Computed values

With LDA, we obtain for rhombohedral Mo₂RhPtAl₄ (space group R3̄m) (12 GPa) an average DOS within approximately ±0.2 eV of the Fermi level of 1.209 states/eV per atom and a highest spin magnetic moment among all atomic sites of 0.000 μ_B. With WC, we obtain for tetragonal In₄AlPSb₄ (space group P4mm) (8 GPa) (remark: doubtful) an average DOS within approximately ±0.2 eV of the Fermi level of 0.475 states/eV per atom. With SCAN, we obtain for orthorhombic CoNi₂Cu₃ (space group Pmmm) (-3% uniaxial strain parallel to [010]) an average DOS within approximately ±0.2 eV of the Fermi level of 0.650 states/eV per atom, a spin polarisation near the Fermi level of -55.32 % and a highest spin magnetic moment among all atomic sites of 1.993 μ_B. Calculations on trigonal Ga₂NP (space group P3m1) (-3% isotropic strain within the (0001) plane) with PBE+D4 yield an average DOS within approximately ±0.2 eV of the Fermi level of 0.093 states/eV per atom, a strain energy Es of 21.42 meV atom⁻¹ and a mean biaxial stress (tension positive) of -7.637 GPa. With PBE+U, we obtain for CuS (space group P42/mmc) an average DOS within approximately ±0.2 eV of the Fermi level of 0.371 states/eV per atom and an average Fermi velocity of 6.835 10⁵ m/s. Calculations on orthorhombic InV₂CoH₆ (space group Amm2) with r²SCAN+rVV10 yield an average DOS within approximately ±0.2 eV of the Fermi level of 0.398 states/eV per atom. In experiments on unstrained MnAlGe (Cu2Sb type, P4/nmm), the ordered moment is 1.7 μB (for Mn, M(I) site). Calculations on C38-type manganese aluminum germanide (-2% uniaxial strain parallel to [001]) with PBEsol yield an average DOS within approximately ±0.2 eV of the Fermi level of 0.579 states/eV per atom, a spin polarisation near the Fermi level of -60.07 %, a highest spin magnetic moment among all atomic sites of 1.697 μ_B, a strain energy Es of 4.276 meV atom⁻¹ and a σ (uniaxial, tension positive) of -4.659 GPa. Calculations on orthorhombic In₂GaTe₂Se (space group Immm) with PBEsol yield an average DOS within approximately ±0.2 eV of the Fermi level of 0.356 states/eV per atom. Calculations on alpha2-Ti₃Ga with PBE (remark: doubtful) yield an average DOS within approximately ±0.2 eV of the Fermi level of 0.754 states/eV per atom. Calculations on tetragonal Fe₂CoNi (space group P4/mmm) (+2% isotropic strain within the (001) plane) with WC yield an average DOS within approximately ±0.2 eV of the Fermi level of 1.116 states/eV per atom, an average Fermi velocity of 2.636 10⁵ m/s, a spin polarisation near the Fermi level of -74.03 % and a highest spin magnetic moment among all atomic sites of 2.705 μ_B. With PBEsol, we obtain for Pb (space group Fm-3m) an average DOS within approximately ±0.2 eV of the Fermi level of 0.491 states/eV per atom and an average Fermi velocity of 14.29 10⁵ m/s. With LDA (VWN), we obtain for GdAs (space group Fm-3m) an average DOS within approximately ±0.2 eV of the Fermi level of 0.109 states/eV per atom, a spin polarisation near the Fermi level of 30.24 % and a highest spin magnetic moment among all atomic sites of 6.932 μ_B. With PBEsol, we obtain for ZrTiN2 (space group R-3m) an average DOS within approximately ±0.2 eV of the Fermi level of 0.385 states/eV per atom and an average Fermi velocity of 6.932 10⁵ m/s. With PBEsol, we obtain for orthorhombic CoTiCu₂ (space group Pmmm) an average DOS within approximately ±0.2 eV of the Fermi level of 0.610 states/eV per atom, an average Fermi velocity of 3.250 10⁵ m/s, a spin polarisation near the Fermi level of -19.51 %, a highest spin magnetic moment among all atomic sites of 0.453 μ_B, a Hill-averaged shear modulus GH of 55.69 GPa and a Hill-averaged Young's modulus of 151.5 GPa. With LDA, we obtain for rhombohedral PbSnBi₂ (space group R3m) an average DOS within approximately ±0.2 eV of the Fermi level of 0.354 states/eV per atom and an average Fermi velocity of 3.476 10⁵ m/s. Calculations on orthorhombic vanadium arsenide (VAs) (space group Pnma) (lattice fixed to that of FeAs) with LDA yield an average DOS within approximately ±0.2 eV of the Fermi level of 0.444 states/eV per atom. Calculations on cubic Ag₂MnSn (space group Fm3̄m) with WC yield an average DOS within approximately ±0.2 eV of the Fermi level of 0.310 states/eV per atom, an average Fermi velocity of 7.467 10⁵ m/s, a spin polarisation near the Fermi level of -32.86 % and a highest spin magnetic moment among all atomic sites of 4.153 μ_B. With WC, we obtain for cubic BaBiO3 (space group Fm-3m) an average DOS within approximately ±0.2 eV of the Fermi level of 0.079 states/eV per atom. With r2SCAN, we obtain for orthorhombic Ti₂Ta₂Ru₅Al (space group Amm2) (+1% uniaxial strain parallel to [001]) (remark: doubtful) an average DOS within approximately ±0.2 eV of the Fermi level of 0.299 states/eV per atom. Calculations on hexagonal WMoP₂Cl₂ (space group P6̄m2) (3 GPa) with PBE+D3(BJ) yield an average DOS within approximately ±0.2 eV of the Fermi level of 0.661 states/eV per atom. Calculations on tetragonal Nb₂Zr₂N₃ (space group I4/mmm) (ε = +3.6% along [110], all other strain components zero) with LDA (VWN) yield an average DOS within approximately ±0.2 eV of the Fermi level of 0.481 states/eV per atom. With AM05, we obtain for monoclinic ordered Ta₀.₂₅Nb₀.₇₅C (space group Pm) (lattice fixed to that of TaNb₃N₄) an average DOS within approximately ±0.2 eV of the Fermi level of 0.585 states/eV per atom. With r2SCAN, we obtain for hexagonal WPI (space group P6̄m2) an average DOS within approximately ±0.2 eV of the Fermi level of 0.567 states/eV per atom. Calculations on trigonal LiFeS₂ (space group P3̄m1) (strained +3.6% in shear between [0001] and [11̄00]) with PBE yield an average DOS within approximately ±0.2 eV of the Fermi level of 0.828 states/eV per atom, an average Fermi velocity of 1.274 10⁵ m/s, a spin polarisation near the Fermi level of -97.19 % and a highest spin magnetic moment among all atomic sites of 0.946 μ_B. With PBEsol, we obtain for trigonal CaAgGaSb₂ (space group P3m1) (+2% biaxial strain in (0001), no Poisson relaxation) an average DOS within approximately ±0.2 eV of the Fermi level of 0.288 states/eV per atom, a strain energy Es of 6.031 meV atom⁻¹ and a mean biaxial stress (tension positive) of 1.896 GPa. Calculations on orthorhombic ordered W₀.₅Mo₀.₅C (space group Pmm2) (+0.8% uniaxial strain parallel to [010]) with PBE yield an average DOS within approximately ±0.2 eV of the Fermi level of 0.191 states/eV per atom and an average Fermi velocity of 4.854 10⁵ m/s. With LDA, we obtain for tetragonal VRh₂Sn (space group I4/mmm) an average DOS within approximately ±0.2 eV of the Fermi level of 0.962 states/eV per atom, an average Fermi velocity of 2.088 10⁵ m/s, a spin polarisation near the Fermi level of 63.46 % and a highest spin magnetic moment among all atomic sites of 1.055 μ_B. With LDA, we obtain for tetragonal HfWO₄ (space group P4/mmm) an average DOS within approximately ±0.2 eV of the Fermi level of 0.676 states/eV per atom. With rSCAN, we obtain for tetragonal Ta₃Ru₂ (space group P4/mmm) (1.5 GPa) an average DOS within approximately ±0.2 eV of the Fermi level of 0.935 states/eV per atom. With PBE, we obtain for CuPO2 (space group P4mm) an average DOS within approximately ±0.2 eV of the Fermi level of 0.353 states/eV per atom and an average Fermi velocity of 4.505 10⁵ m/s. Calculations on tetragonal cesium superoxide (space group I4/mmm) (-1.2% isotropic strain within the (001) plane) with r2SCAN yield an average DOS within approximately ±0.2 eV of the Fermi level of 2.183 states/eV per atom, an average Fermi velocity of 0.909 10⁵ m/s, a strain energy Es of 1.755 meV atom⁻¹ and a mean biaxial stress (tension positive) of -0.772 GPa. Experimentally, FePt (chemically ordered) has an ordered moment of 2.8 μB (for Fe, neutron diffraction). Calculations on cubic iron platinum (FePt) (space group Pm3̄m) with PW91 (remark: not the ground state) yield an average DOS within approximately ±0.2 eV of the Fermi level of 1.303 states/eV per atom, an average Fermi velocity of 3.266 10⁵ m/s, a spin polarisation near the Fermi level of -80.15 % and a highest spin magnetic moment among all atomic sites of 2.913 μ_B.